Computed values

formula & functional & remark & result & experiment \\
\hline
I4/mcm V5Si3(100) on P42/mnm SnO2(100) & r2SCAN+rVV10 with HSE06 band edges & this method failed a lab check: a barrier's change between two metals on one substrate & electron barrier -0.356 eV; hole barrier 3.21 eV & - \\
MgO(100) contacted by In(110), coincidence cell 2 & r2SCAN+rVV10 with HSE06 band edges & this method failed a lab check: a barrier's change between two metals on one substrate & electron barrier 3.74 eV; hole barrier 2.95 eV & - \\
ZnGa$_{2}$O$_{4}$(111) contacted by Au(111), coincidence cell 2 & r2SCAN+rVV10 with HSE06 band edges & this method failed a lab check: a barrier's change between two metals on one substrate & electron barrier 1.98 eV; hole barrier 2.44 eV & - \\
1T-TaS$_{2}$/1L GeSe & r2SCAN+rVV10 with HSE06 band edges & this method failed a lab check: a barrier's change between two contacts, against spectra & electron barrier 1.74 eV; hole barrier 0.127 eV & - \\
IrGe on Si(001) & r2SCAN with HSE06 band edges & - & electron barrier 0.815 eV; hole barrier 0.304 eV & - \\
cubic ZnS(110) contacted by FeAl$_{6}$(001) & r2SCAN+rVV10 with HSE06 band edges & this method failed a lab check: a barrier's change between two metals on one substrate & electron barrier 1.31 eV; hole barrier 2.09 eV & - \\
interface between Cd and SiGe(001) & r2SCAN with HSE06 band edges & this method failed a lab check: a barrier's change between two nitrides or other such compounds on Si or Ge & electron barrier 0.928 eV; hole barrier 0.107 eV & - \\
P-62m Yb3Si5(10-10) on Fm-3m Li2S(111) & r2SCAN+rVV10 with HSE06 band edges & this method failed a lab check: a barrier's change between two metals on one substrate & electron barrier 2.31 eV; hole barrier 2.02 eV & - \\
LiF(100) contacted by TiSi$_{2}$(010) [Cmcm] & r2SCAN+rVV10 with HSE06 band edges & this method failed a lab check: a barrier's change between two metals on one substrate & electron barrier 4.40 eV; hole barrier 7.45 eV & - \\
ZnSiAs$_{2}$(100) contacted by TiSi$_{2}$(010) [Cmcm] & r2SCAN+rVV10 with HSE06 band edges & this method failed a lab check: a barrier's change between two metals on one substrate & electron barrier 1.17 eV; hole barrier 0.526 eV & - \\
Ir(001)/SiO$_{2}$(001) (α-cristobalite type) stack & r2SCAN+rVV10 with HSE06 band edges & - & electron barrier 3.90 eV & - \\
NiAl on InGaAs2(110) & r2SCAN with HSE06 band edges & this method failed a lab check: a barrier's change between two contacts on one III–V crystal; this method failed a lab check: a barrier's change between two nitrides or other such compounds on Si or Ge & electron barrier -0.143 eV; hole barrier 0.662 eV & - \\
CaS(100) contacted by V(100) & r2SCAN+rVV10 with HSE06 band edges & this method failed a lab check: a barrier's change between two metals on one substrate & electron barrier 0.272 eV; hole barrier 3.12 eV & - \\
ZnSnO$_{3}$(11$\bar{2}$0) contacted by LuS(100) & r2SCAN+rVV10 with HSE06 band edges & this method failed a lab check: a barrier's change between two metals on one substrate & electron barrier -0.277 eV; hole barrier 3.42 eV & - \\
interface between V$_{3}$Si and InAs(110) & r2SCAN with HSE06 band edges & this method failed a lab check: a barrier's change between two contacts on one III–V crystal; this method failed a lab check: a barrier's change between two nitrides or other such compounds on Si or Ge & electron barrier -0.264 eV; hole barrier 0.513 eV & - \\
Fm-3m Al(111) on R-3c Ga2O3(0001) & r2SCAN+rVV10 with HSE06 band edges & this method failed a lab check: a barrier's change between two metals on one substrate & electron barrier -0.0315 eV; hole barrier 4.67 eV & - \\
HgCdO$_{2}$(010) contacted by Ta$_{2}$C(01$\bar{1}$1) & r2SCAN+rVV10 with HSE06 band edges & this method failed a lab check: a barrier's change between two metals on one substrate & electron barrier -0.234 eV; hole barrier 2.08 eV & - \\
monolayer α-In2Se3 (tetrahedral In down) on 1T-TaS2 & r2SCAN+rVV10 with HSE06 band edges & this method failed a lab check: a barrier's change between two contacts, against spectra & electron barrier 1.16 eV; hole barrier 0.380 eV & - \\
AlF$_{3}$(10$\bar{1}$4) contacted by ZrN(100) & r2SCAN+rVV10 with HSE06 band edges & this method failed a lab check: a barrier's change between two metals on one substrate & electron barrier 2.29 eV; hole barrier 8.45 eV & - \\
Fm-3m HfN(100) on P42/mnm MgF2(100) & r2SCAN+rVV10 with HSE06 band edges & this method failed a lab check: a barrier's change between two metals on one substrate & electron barrier 1.60 eV; hole barrier 8.03 eV & - \\
Rh(001)/wolframite-structured ZnWO$_{4}$(010) stack & r2SCAN+rVV10 with HSE06 band edges & - & electron barrier 0.889 eV & - \\
NaBr(100) contacted by Al(100) & r2SCAN+rVV10 with HSE06 band edges & this method failed a lab check: a barrier's change between two metals on one substrate & electron barrier 2.45 eV; hole barrier 2.88 eV & - \\
SnS(100) contacted by PtCoO$_{2}$(01$\bar{1}$2) & r2SCAN+rVV10 with HSE06 band edges & this method failed a lab check: a barrier's change between two metals on one substrate & electron barrier 0.698 eV; hole barrier 0.531 eV & - \\
CaO(100) contacted by Ta(100) & r2SCAN+rVV10 with HSE06 band edges & this method failed a lab check: a barrier's change between two metals on one substrate & electron barrier 0.603 eV; hole barrier 4.71 eV & - \\
MgSb$_{2}$O$_{6}$(001) contacted by Pd(111) & r2SCAN+rVV10 with HSE06 band edges & this method failed a lab check: a barrier's change between two metals on one substrate & electron barrier 1.11 eV; hole barrier 2.16 eV & - \\
Ru(0001)/1L HfSe$_{2}$ & r2SCAN+rVV10 with HSE06 band edges & this method failed a lab check: a barrier's change between two contacts, against spectra & electron barrier 0.266 eV; hole barrier 0.870 eV & - \\
AlGa$_{3}$N$_{4}$(010) [wurtzite (11-20)] contacted by Al(110) & r2SCAN+rVV10 with HSE06 band edges & this method failed a lab check: a barrier's change between two metals on one substrate & electron barrier 1.25 eV; hole barrier 2.49 eV & - \\
BaZrO$_{3}$(100) contacted by Ir(100), coincidence cell 2 & r2SCAN+rVV10 with HSE06 band edges & this method failed a lab check: a barrier's change between two metals on one substrate & electron barrier 2.18 eV; hole barrier 2.50 eV & - \\
monolayer α-In2Se3 (tetrahedral In down) on 1T-TaSe2 & r2SCAN+rVV10 with HSE06 band edges & this method failed a lab check: a barrier's change between two contacts, against spectra & electron barrier 0.790 eV; hole barrier 0.748 eV & - \\
W(110)/SiO$_{2}$(001) (α-cristobalite type) stack & r2SCAN+rVV10 with HSE06 band edges & - & electron barrier 3.19 eV & W on SiO2 (amorphous): Schottky barrier for electrons = 3.6 eV (film, 300 K, photoelectric threshold, metal into oxide, internal photoemission) \\
NiCl$_{2}$(0001) contacted by Ti(0001) & r2SCAN+rVV10 with HSE06 band edges & this method failed a lab check: a barrier's change between two metals on one substrate & electron barrier 1.17 eV; hole barrier 3.06 eV & - \\
PbZrO$_{3}$(100) contacted by Pt(110) & r2SCAN+rVV10 with HSE06 band edges & this method failed a lab check: a barrier's change between two metals on one substrate & electron barrier 2.46 eV; hole barrier 1.07 eV & - \\